{"formula": "TaV3C4", "sg": "Pm-3m, No. 221", "xc": "r²SCAN", "density of states within about 0.4 eV of the Fermi level [states/eV per atom]": 0.523, "highest zone-centre vibration of the computed cell [cm⁻¹]": 746.9, "energy of mixing from TaC and VC in the Fm-3m structure [meV/atom]": 44.59}
{"formula": "FeIr5", "sg": "Cmmm, No. 65", "xc": "PBEsol", "density of states within about 0.4 eV of the Fermi level [states/eV per atom]": 1.077, "shear modulus (Hill average) [GPa]": 212.2, "Young's modulus (Hill average) [GPa]": 520.6, "largest spin moment on one atom [μB]": 2.040, "Poisson's ratio (Hill average)": 0.227, "longitudinal speed of sound in a polycrystal [km/s]": 5.381}
{"formula": "TaRu3Zn2", "sg": "P4/mmm", "xc": "PBEsol", "density of states within about 0.4 eV of the Fermi level [states/eV per atom]": 0.750, "highest zone-centre vibration of the computed cell [cm⁻¹]": 251.8}
{"formula": "ScSe2", "sg": "C2/m, No. 12", "xc": "PBEsol", "density of states within about 0.4 eV of the Fermi level [states/eV per atom]": 0.334, "highest zone-centre vibration of the computed cell [cm⁻¹]": 270.2}
{"formula": "Co6ZnGaPb4", "sg": "P6/mmm, No. 191", "xc": "HSE06", "remark": "doubtful: the cell isn't fully relaxed", "density of states within about 0.4 eV of the Fermi level [states/eV per atom]": 0.381, "spin polarisation near the Fermi level [%]": -13.75, "largest spin moment on one atom [μB]": 1.994}
{"formula": "Zr3Co6AlIn2", "sg": "Immm, No. 71", "xc": "PBEsol", "density of states within about 0.4 eV of the Fermi level [states/eV per atom]": 0.622, "spin polarisation near the Fermi level [%]": 28.02, "shear modulus (Hill average) [GPa]": 81.58, "Young's modulus (Hill average) [GPa]": 211.1, "highest zone-centre vibration of the computed cell [cm⁻¹]": 312.7, "largest spin moment on one atom [μB]": 0.608}
{"formula": "Sc4ZrTi3In4", "sg": "C2/m, No. 12", "xc": "r²SCAN", "density of states within about 0.4 eV of the Fermi level [states/eV per atom]": 0.551, "spin polarisation near the Fermi level [%]": 34.04, "highest zone-centre vibration of the computed cell [cm⁻¹]": 240.3, "largest spin moment on one atom [μB]": 1.670}
{"formula": "Sn3HgPb2S6", "sg": "P-31m", "xc": "HSE06", "density of states within about 0.4 eV of the Fermi level [states/eV per atom]": 0.125, "highest zone-centre vibration of the computed cell [cm⁻¹]": 225.2}
{"formula": "Hf2WPd", "sg": "Cmmm, No. 65", "xc": "PBEsol", "density of states within about 0.4 eV of the Fermi level [states/eV per atom]": 0.685}
{"formula": "TiRhSi", "sg": "Pnma, No. 62", "xc": "PBEsol", "density of states within about 0.4 eV of the Fermi level [states/eV per atom]": 0.730, "shear modulus (Hill average) [GPa]": 97.89, "Young's modulus (Hill average) [GPa]": 253.2, "Poisson's ratio (Hill average)": 0.293, "longitudinal speed of sound in a polycrystal [km/s]": 6.907, "transverse speed of sound in a polycrystal [km/s]": 3.736}
{"formula": "WTiC2", "sg": "P-6, No. 174", "xc": "r2SCAN+SOC", "density of states within about 0.4 eV of the Fermi level [states/eV per atom]": 0.553}
{"formula": "W2O2Cl3F3", "sg": "Pm", "xc": "HSE06", "density of states within about 0.4 eV of the Fermi level [states/eV per atom]": 0.510}
{"formula": "As", "sg": "C2/m", "xc": "HSE06+D3(BJ)", "density of states within about 0.4 eV of the Fermi level [states/eV per atom]": 0.071, "highest zone-centre vibration of the computed cell [cm⁻¹]": 264.6}
{"formula": "CaYRh4", "sg": "F-43m, No. 216", "xc": "WC", "density of states within about 0.4 eV of the Fermi level [states/eV per atom]": 0.879}
{"formula": "YGe2", "sg": "P21/m, No. 11", "xc": "vdW-DF3-opt1", "remark": "doubtful", "density of states within about 0.4 eV of the Fermi level [states/eV per atom]": 0.412}
{"formula": "Pt6SnPb5", "sg": "R32, No. 155", "case": "(0001)-plane biaxial strain: -1.5%", "xc": "r2SCAN+SOC", "density of states within about 0.4 eV of the Fermi level [states/eV per atom]": 0.431, "energy relative to the unstrained cell [meV/atom]": 6.459, "mean in-plane stress, positive in tension [GPa]": -3.165}
{"formula": "NbTi5C6", "sg": "P-3m1, No. 164", "xc": "r2SCAN+SOC", "density of states within about 0.4 eV of the Fermi level [states/eV per atom]": 0.203}
{"formula": "Nb2ZrTiS4Se4", "sg": "C2/m, No. 12", "xc": "optB88-vdW", "density of states within about 0.4 eV of the Fermi level [states/eV per atom]": 0.512}
{"formula": "HfZr4TaN6", "sg": "P3m1, No. 156", "xc": "r²SCAN", "density of states within about 0.4 eV of the Fermi level [states/eV per atom]": 0.279}
{"formula": "Co3Pt3Ni2", "sg": "Fmmm, No. 69", "xc": "HSE06", "density of states within about 0.4 eV of the Fermi level [states/eV per atom]": 0.242, "spin polarisation near the Fermi level [%]": -14.71, "largest spin moment on one atom [μB]": 2.372}
{"formula": "CuAgHgGeSe3Te", "sg": "P1", "xc": "LDA", "density of states within about 0.4 eV of the Fermi level [states/eV per atom]": 0.138, "energy of mixing from Ag2HgGeSe3Te and Cu2HgGeSe3Te in the Cm structure [meV/atom]": -0.231}
{"formula": "VSn", "sg": "Cmmm, No. 65", "xc": "WC", "density of states within about 0.4 eV of the Fermi level [states/eV per atom]": 0.787}
{"formula": "Zr2MnTi3Nb3Au3", "sg": "Cmm2", "xc": "r²SCAN", "density of states within about 0.4 eV of the Fermi level [states/eV per atom]": 0.949, "spin polarisation near the Fermi level [%]": 3.02, "highest zone-centre vibration of the computed cell [cm⁻¹]": 241.4, "largest spin moment on one atom [μB]": 3.908, "energy of mixing from MnTiNbAu and ZrTiNbAu in the P4mm structure [meV/atom]": 32.29}
{"formula": "Sc2Nb2SnGe", "sg": "Imma, No. 74", "xc": "HSE06", "density of states within about 0.4 eV of the Fermi level [states/eV per atom]": 0.644, "highest zone-centre vibration of the computed cell [cm⁻¹]": 263.8}